Within a learned potential, harmonic, on a structure that the potential relaxed and DFT didn't, C11b Zr2Cu is found to have a frequency of the softest zone-centre optic mode with a machine-learning interatomic potential (negative when imaginary) of 136 1/cm, a ML-potential frequency of the top Gamma-point phonon excluding the LO shift of 211 1/cm, a phonon ω_min over cell-doubling q (ML potential, < 0 if imaginary) of 42 1/cm, an imaginary soft-mode frequency from an ML potential (most negative value, 0 if none) of 0 1/cm, a phonon ω_max (MLIP) of 214 1/cm and an average phonon frequency from a machine-learning interatomic potential of 139 1/cm.

ordered Mg0.75Zn0.25S [Pmn2_1] was studied in a learned potential, harmonic, on a structure that the potential relaxed and DFT didn't, where its frequency of the softest zone-centre optic mode with a machine-learning interatomic potential (negative when imaginary) equals 74 1/cm, its ML-potential frequency of the top Gamma-point phonon excluding the LO shift equals 374 1/cm, its phonon ω_min over cell-doubling q (ML potential, < 0 if imaginary) equals 56 1/cm, its imaginary soft-mode frequency from an ML potential (most negative value, 0 if none) equals 0 1/cm, its phonon ω_max (MLIP) equals 438 1/cm and its average phonon frequency from a machine-learning interatomic potential equals 243 1/cm.

Within a learned potential, harmonic, on a structure that the potential relaxed and DFT didn't, TlPbBiF6 [P3] is found to have a frequency of the softest zone-centre optic mode with a machine-learning interatomic potential (negative when imaginary) of 27 1/cm, a ML-potential frequency of the top Gamma-point phonon excluding the LO shift of 416 1/cm, a phonon ω_min over cell-doubling q (ML potential, < 0 if imaginary) of 24 1/cm, an imaginary soft-mode frequency from an ML potential (most negative value, 0 if none) of 0 1/cm, a phonon ω_max (MLIP) of 457 1/cm and an average phonon frequency from a machine-learning interatomic potential of 174 1/cm.

Within PET-MAD, harmonic, on a structure that the potential relaxed and DFT didn't, LaF3 [P6_3/m] is found to have a frequency of the softest zone-centre optic mode with a machine-learning interatomic potential (negative when imaginary) of 113 1/cm, a ML-potential frequency of the top Gamma-point phonon excluding the LO shift of 413 1/cm, a phonon ω_min over cell-doubling q (ML potential, < 0 if imaginary) of 33 1/cm, an imaginary soft-mode frequency from an ML potential (most negative value, 0 if none) of 0 1/cm, a phonon ω_max (MLIP) of 419 1/cm and an average phonon frequency from a machine-learning interatomic potential of 227 1/cm.

zavaritskite (BiOF) [P4/nmm] (element: Bi) was studied in a learned potential, harmonic, on a structure that the potential relaxed and DFT didn't, where its frequency of the softest zone-centre optic mode with a machine-learning interatomic potential (negative when imaginary) equals -38 1/cm, its ML-potential frequency of the top Gamma-point phonon excluding the LO shift equals 547 1/cm, its phonon ω_min over cell-doubling q (ML potential, < 0 if imaginary) equals -44 1/cm, its imaginary soft-mode frequency from an ML potential (most negative value, 0 if none) equals -44 1/cm and its phonon ω_max (MLIP) equals 598 1/cm.

LaPtH5 [P21] was studied in PET-OMat, harmonic, on a structure that the potential relaxed and DFT didn't, where its frequency of the softest zone-centre optic mode with a machine-learning interatomic potential (negative when imaginary) equals 59 1/cm, its ML-potential frequency of the top Gamma-point phonon excluding the LO shift equals 2095 1/cm, its phonon ω_min over cell-doubling q (ML potential, < 0 if imaginary) equals 9 1/cm, its imaginary soft-mode frequency from an ML potential (most negative value, 0 if none) equals 0 1/cm, its phonon ω_max (MLIP) equals 2103 1/cm and its average phonon frequency from a machine-learning interatomic potential equals 751 1/cm.

Within a learned potential, harmonic, on a structure that the potential relaxed and DFT didn't, NaZnF3 [R3] is found to have a frequency of the softest zone-centre optic mode with a machine-learning interatomic potential (negative when imaginary) of 29 1/cm, a ML-potential frequency of the top Gamma-point phonon excluding the LO shift of 514 1/cm, a phonon ω_min over cell-doubling q (ML potential, < 0 if imaginary) of 29 1/cm, an imaginary soft-mode frequency from an ML potential (most negative value, 0 if none) of 0 1/cm, a phonon ω_max (MLIP) of 543 1/cm and an average phonon frequency from a machine-learning interatomic potential of 237 1/cm.

Within a learned potential, harmonic, on a structure that the potential relaxed and DFT didn't, Ba3CdON2 [P4/mmm] is found to have a frequency of the softest zone-centre optic mode with a machine-learning interatomic potential (negative when imaginary) of 64 1/cm, a ML-potential frequency of the top Gamma-point phonon excluding the LO shift of 556 1/cm, a phonon ω_min over cell-doubling q (ML potential, < 0 if imaginary) of 30 1/cm, an imaginary soft-mode frequency from an ML potential (most negative value, 0 if none) of 0 1/cm, a phonon ω_max (MLIP) of 608 1/cm and an average phonon frequency from a machine-learning interatomic potential of 186 1/cm.

Rb2Y9Se9 [I4/mmm] was studied in PET-MAD, harmonic (on a structure that the potential relaxed and DFT didn't), where its frequency of the softest zone-centre optic mode with a machine-learning interatomic potential (negative when imaginary) equals 8 1/cm, its ML-potential frequency of the top Gamma-point phonon excluding the LO shift equals 215 1/cm, its phonon ω_min over cell-doubling q (ML potential, < 0 if imaginary) equals -48 1/cm, its imaginary soft-mode frequency from an ML potential (most negative value, 0 if none) equals -48 1/cm and its phonon ω_max (MLIP) equals 215 1/cm.

Within PET-MAD, harmonic (on a structure that the potential relaxed and DFT didn't), RbLi2Br3 [Cmc21] is found to have a frequency of the softest zone-centre optic mode with a machine-learning interatomic potential (negative when imaginary) of 16 1/cm, a ML-potential frequency of the top Gamma-point phonon excluding the LO shift of 353 1/cm, a phonon ω_min over cell-doubling q (ML potential, < 0 if imaginary) of -24 1/cm, an imaginary soft-mode frequency from an ML potential (most negative value, 0 if none) of -24 1/cm and a phonon ω_max (MLIP) of 361 1/cm.

CaBi2SeS3 [R3m] was studied in PET-MAD, harmonic (on a structure that the potential relaxed and DFT didn't), where its frequency of the softest zone-centre optic mode with a machine-learning interatomic potential (negative when imaginary) equals 30 1/cm, its ML-potential frequency of the top Gamma-point phonon excluding the LO shift equals 271 1/cm, its phonon ω_min over cell-doubling q (ML potential, < 0 if imaginary) equals 14 1/cm, its imaginary soft-mode frequency from an ML potential (most negative value, 0 if none) equals 0 1/cm, its phonon ω_max (MLIP) equals 289 1/cm and its average phonon frequency from a machine-learning interatomic potential equals 146 1/cm.

Within PET-MAD, harmonic (on a structure that the potential relaxed and DFT didn't), NaC9 [Cmmm] is found to have a frequency of the softest zone-centre optic mode with a machine-learning interatomic potential (negative when imaginary) of 77 1/cm, a ML-potential frequency of the top Gamma-point phonon excluding the LO shift of 1294 1/cm, a phonon ω_min over cell-doubling q (ML potential, < 0 if imaginary) of 27 1/cm, an imaginary soft-mode frequency from an ML potential (most negative value, 0 if none) of 0 1/cm, a phonon ω_max (MLIP) of 1294 1/cm and an average phonon frequency from a machine-learning interatomic potential of 687 1/cm.